Calculated properties

| Crystal | System | Method | Remark | Quadrupole coupling C_Q of ¹⁷O [MHz] |
|---|---|---|---|---|
| InGaZnO$_{4}$ (amorphous) | O atom (bonded to 2 In and 2 Ga; 2.50 Å from the defect) at interstitial H (charge +1; as a hydroxyl; nearest metals Zn at 2.2 Å, Ga at 2.4 Å, In at 2.7 Å, Ga at 2.8 Å and In at 2.9 Å) | HSE06 on r2SCAN geometries | such values missed their lab check; a learned potential made the glass | -3.92 |